{"compound": "Li2PbS4Si", "space_group": "I-42m", "method": "phonons at Γ and the response to a field (r2SCAN)", "effective polar-optical-phonon (POP) energy [meV]": 20}
{"compound": "NaPSr", "space_group": "P-62m", "system": "temperature: 300, carriers: electrons, doping: 19", "method": "DFT (r2SCAN)", "effective polar-optical-phonon (POP) energy [meV]": 32, "longitudinal modulus used as AMSET input [GPa]": 83}
{"compound": "orthorhombic BaSi2", "system": "temperature: 300, carriers: electrons, doping: 19", "method": "DFT (r2SCAN)", "effective polar-optical-phonon (POP) energy [meV]": 20, "longitudinal modulus used as AMSET input [GPa]": 61}
{"compound": "Mg2Ge2As3P", "space_group": "C2", "system": "temperature: 900, carriers: electrons, doping: 19", "method": "DFT (r2SCAN)", "effective polar-optical-phonon (POP) energy [meV]": 40, "longitudinal modulus used as AMSET input [GPa]": 103}
{"compound": "AgAsGa2Se2", "space_group": "I-4m2", "system": "temperature: 600, carriers: electrons, doping: 19", "method": "DFT (r2SCAN)", "effective polar-optical-phonon (POP) energy [meV]": 25, "longitudinal modulus used as AMSET input [GPa]": 94}
{"compound": "sulvanite-type Cu3NbS4", "system": "temperature: 300, carriers: holes, doping: 19", "method": "DFT (r2SCAN)", "effective polar-optical-phonon (POP) energy [meV]": 51, "longitudinal modulus used as AMSET input [GPa]": 80}